Simulation summary

zinc oxide, complex formed by Na incorporated on the Zn sublattice and F incorporated on the O sublattice, charge 0 by r2SCAN (remark: such values missed their lab check) => initial-state O 1s BE shift vs. pristine bulk (one atom, 2.7 Å from defect center) -0.79 eV, O 1s binding-energy shift from the defect-free crystal in the initial-state approximation (average of 2 atoms 2.8 Å from the defect center) -0.87 eV, initial-state O 1s BE shift vs. pristine bulk (one atom, 3.0 Å from defect center) 0.17 eV, O 1s binding-energy shift from the defect-free crystal in the initial-state approximation (average of 2 atoms 3.3 Å from the defect center) 0.18 eV, O 1s binding-energy shift from the defect-free crystal in the initial-state approximation (average of 2 atoms 3.7 Å from the defect center) 0.20 eV, O 1s binding-energy shift from the defect-free crystal in the initial-state approximation (average of 2 atoms 4.0 Å from the defect center) 0.17 eV
cubic indium oxide, complex formed by N incorporated on the O sublattice and Al incorporated on the In sublattice, charge +1, on the In site with 6 O at 2.13 to 2.23 Å by r2SCAN (remark: such values missed their lab check) => initial-state O 1s BE shift vs. pristine bulk (one atom, 1.5 Å from defect center) 1.61 eV, initial-state O 1s BE shift vs. pristine bulk (one atom, 2.2 Å from defect center) 0.50 eV, O 1s binding-energy shift from the defect-free crystal in the initial-state approximation (average of 2 atoms 2.4 Å from the defect center) 0.15 eV, initial-state O 1s BE shift vs. pristine bulk (one atom, 2.8 Å from defect center) 0.56 eV, initial-state O 1s BE shift vs. pristine bulk (one atom, 3.6 Å from defect center) 0.52 eV, O 1s binding-energy shift from the defect-free crystal in the initial-state approximation (average of 2 atoms 3.8 Å from the defect center) 0.21 eV
HfZrO4 in Pc, Rh on Hf's site, polar orthorhombic phase, Hf and Zr in alternate (001) planes, charge -3 by r2SCAN (remark: such values missed their lab check) => initial-state O 1s BE shift vs. pristine bulk (one atom, 3.1 Å from defect center) -0.99 eV, initial-state O 1s BE shift vs. pristine bulk (one atom, 3.3 Å from defect center) -0.91 eV, O 1s binding-energy shift from the defect-free crystal in the initial-state approximation (average of 2 atoms 3.4 Å from the defect center) -0.36 eV, initial-state O 1s BE shift vs. pristine bulk (one atom, 3.6 Å from defect center) -0.31 eV
monoclinic HfO2 in P21/c, S on O's site next to interstitial H, charge +1, on the O site with 3 Hf at 2.04 to 2.14 Å by r2SCAN (remark: such values missed their lab check) => initial-state O 1s BE shift vs. pristine bulk (one atom, 0.9 Å from defect center) 1.58 eV, initial-state O 1s BE shift vs. pristine bulk (one atom, 2.6 Å from defect center) 0.19 eV, initial-state O 1s BE shift vs. pristine bulk (one atom, 2.8 Å from defect center) 0.44 eV, mean O 1s BE shift vs. defect-free bulk in the initial-state approximation (2 atoms 3.2 Å from the defect centre, lower-valued of 2 groups at this distance) 0.26 eV, initial-state O 1s core-level binding energy shift relative to the pristine crystal for an atom 3.2 Å from the defect center (higher value of 2 inequivalent site types at that distance) 0.33 eV, initial-state O 1s BE shift vs. pristine bulk (one atom, 3.6 Å from defect center) 0.25 eV
monoclinic zirconia, Pt incorporated on the Zr sublattice, charge -2 by r2SCAN (remark: such values missed their lab check) => initial-state O 1s BE shift vs. pristine bulk (one atom, 3.2 Å from defect center) -0.28 eV, initial-state O 1s BE shift vs. pristine bulk (one atom, 3.6 Å from defect center) -0.25 eV
β-gallium oxide, complex formed by interstitial Ga and Al incorporated on the Ga sublattice, charge +1, on the Ga site with 4 O at 1.84 to 1.87 Å by r2SCAN (remark: such values missed their lab check) => initial-state O 1s core-level binding energy shift relative to pristine bulk, averaged over 2 atoms at 4.2 Å from the defect center (highest value among 3 inequivalent site types at that distance) 0.56 eV, initial-state O 1s BE shift vs. pristine bulk (one atom, 5.6 Å from defect center) 0.75 eV
monoclinic IGZO in P2/m, #10, complex formed by an O vacancy defect and Si incorporated on the Ga sublattice, Ga and Zn ordered in rows, charge +1, on the O site with 2 Ga at 1.88 to 2.15 Å and 2 Zn at 1.97 Å by r2SCAN (remark: such values missed their lab check) => initial-state O 1s core-level binding-energy shift relative to the perfect crystal (single atom 1.7 Å from the defect center, lower value of the 2 inequivalent sites at that distance) 0.67 eV, initial-state O 1s core-level binding energy shift relative to the pristine crystal for an atom 1.7 Å from the defect center (higher value of 2 inequivalent site types at that distance) 0.96 eV, initial-state O 1s BE shift vs. pristine bulk (one atom, 1.8 Å from defect center) 0.96 eV, initial-state O 1s BE shift vs. pristine bulk (one atom, 2.9 Å from defect center) 0.87 eV, initial-state O 1s BE shift vs. pristine bulk (one atom, 3.3 Å from defect center) 0.32 eV, initial-state O 1s core-level binding-energy shift relative to the perfect crystal (single atom 3.4 Å from the defect center, lower value of the 2 inequivalent sites at that distance) 0.32 eV
tetragonal rutile tin dioxide, complex formed by a H interstitial and N incorporated on the O sublattice, charge 0 by r2SCAN (remark: such values missed their lab check) => O 1s binding-energy shift from the defect-free crystal in the initial-state approximation (average of 2 atoms 2.5 Å from the defect center) -0.07 eV, mean O 1s BE shift vs. defect-free bulk in the initial-state approximation (2 atoms 2.7 Å from the defect centre, lower-valued of 2 groups at this distance) -0.10 eV, initial-state O 1s core-level binding energy shift relative to the pristine crystal for an atom 2.7 Å from the defect center (higher value of 2 inequivalent site types at that distance) 0.12 eV, initial-state O 1s BE shift vs. pristine bulk (one atom, 2.8 Å from defect center) -0.13 eV, O 1s binding-energy shift from the defect-free crystal in the initial-state approximation (average of 2 atoms 3.3 Å from the defect center) -0.01 eV, O 1s binding-energy shift from the defect-free crystal in the initial-state approximation (average of 2 atoms 3.5 Å from the defect center) 0.00 eV